Simulation summary

reaction Ir(acac)(CO)* → Ir(CO)* + acac* on Al/Ir-terminated IrAl(110), acac: acetylacetonate; RPBE//rev-vdW-DF2 (remark: the barrier may be far too high, as the path may not begin at the reactant's lowest pose); barrier height from the adsorbed reactant to the transition state: 0.28 eV
reaction Ir(cyclo[CH2CHCHCHCHCH])(MeCp)* → Ir(MeCp)* + cyclo[CH2CHCHCHCHCH]* on Ir(211); r²SCAN+rVV10//rev-vdW-DF2 (remark: the same calculation in rev-vdW-DF2 missed its lab check; a pose with a barely broken bond is lower; an earlier saddle may be higher; the top lies below the separated reactants or products); barrier height from the adsorbed reactant to the transition state: -0.07 eV
the reaction CH3NH2* → CH3NH* + H* on Ni/Si-terminated NiSi(010) (axes b < a < c); rev-vdW-DF2 (remark: this method missed its lab check); barrier height from the adsorbed reactant to the transition state: 0.66 eV; TS energy vs. gas-phase reactant: -0.77 eV
the reaction AlH(Cp)* → Al(Cp)* + H* on Al/Sc-terminated Al3Sc(111); RPBE//rev-vdW-DF2; barrier height from the adsorbed reactant to the transition state: 0.22 eV
CHC(C)O* → CCO* + CH* on Mo(110); r²SCAN+rVV10//rev-vdW-DF2 (remark: the same calculation in rev-vdW-DF2 missed its lab check); barrier height from the adsorbed reactant to the transition state: 0.51 eV
Ir(CH2CHCH2)(CO)3* → Ir(CO)3* + CH2CHCH2* step on the Si-terminated IrSi(011) surface, indexed with b < a < c; optB88-vdW//rev-vdW-DF2 (remark: the same calculation in rev-vdW-DF2 missed its lab check); barrier height from the adsorbed reactant to the transition state: 0.23 eV; TS energy vs. gas-phase reactant: -2.59 eV
the reaction BH2OC(CF3)(CHC(CF3)(O))* → BHOC(CF3)(CHC(CF3)(O))* + H* on Rh(211); r²SCAN+rVV10//rev-vdW-DF2 (remark: the same calculation in rev-vdW-DF2 missed its lab check; the slab's lower magnetic state isn't used); barrier height from the adsorbed reactant to the transition state: 0.24 eV; TS energy vs. gas-phase reactant: -3.45 eV
reaction CuI* → Cu* + I* on Al-terminated θ-CuAl2(001) precovered with 10.9 Al per nm², 1.46 nm² surface supercell; r²SCAN+rVV10//rev-vdW-DF2 (remark: the same calculation in rev-vdW-DF2 missed its lab check on clean surfaces' barriers; an adsorbed state may be short-lived; it may split as it lands; the saddle has no imaginary mode on a rigid slab); barrier height from the adsorbed reactant to the transition state: 0.11 eV
the reaction CH3CH2OH* → CH3CHOH* + H* on Ru(0001) precovered with 1.3 PhEt per nm², 1.59 nm² cell, PhEt: ethylbenzene; r²SCAN+rVV10//rev-vdW-DF2 (remark: the same calculation in rev-vdW-DF2 missed its lab check on clean surfaces' barriers); barrier height from the adsorbed reactant to the transition state: 0.77 eV; reverse barrier referenced to the products adsorbed separately: 0.98 eV
dissociation of adsorbed CH2N into adsorbed CH2 and adsorbed N on the N/Ti-terminated (100) surface of TiN; rev-vdW-DF2 (remark: this method missed its lab check; a much lower path may exist); barrier height from the adsorbed reactant to the transition state: 2.72 eV
reaction AlH(N(CH3)2)2* → Al(N(CH3)2)2* + H* on Al-terminated γ-TiAl(110); rev-vdW-DF2 (remark: this method missed its lab check); barrier height from the adsorbed reactant to the transition state: 0.24 eV; TS energy vs. gas-phase reactant: -2.62 eV
elementary step CH3NH* + * → CH3N* + H* on NiSi2(111) with Si termination; optB88-vdW//rev-vdW-DF2 (remark: the same calculation in rev-vdW-DF2 missed its lab check); barrier height from the adsorbed reactant to the transition state: 1.66 eV
breakdown of CH2NH2 already adsorbed on Hf/N-terminated HfN(100) into CH2* and NH2*; optB88-vdW//rev-vdW-DF2 (remark: the same calculation in rev-vdW-DF2 missed its lab check; the program warned about an electronic state); barrier height from the adsorbed reactant to the transition state: 1.01 eV
Ta(NH)I* isomerization to Ta(HI)N* on ε-TaN(10-11) (N termination); RPBE//rev-vdW-DF2 (remark: only an estimate, as no saddle converged); barrier height from the adsorbed reactant to the transition state: 2.64 eV
decomposition of SiHI* into SiI* and H* over Si/Ti-terminated TiSi2(131) in the C54 phase (lattice constants ordered a < b < c); RPBE//rev-vdW-DF2 (remark: the top lies below the separated reactants or products); barrier height from the adsorbed reactant to the transition state: 0.36 eV
reaction W(CH3NCH2)(N(CH3)2)* → W(N(CH3)2)* + CH3NCH2* on Si-terminated tetragonal WSi2(112); r²SCAN+rVV10//rev-vdW-DF2 (remark: the same calculation in rev-vdW-DF2 missed its lab check; a much lower path may exist; an earlier saddle may be higher); barrier height from the adsorbed reactant to the transition state: 1.34 eV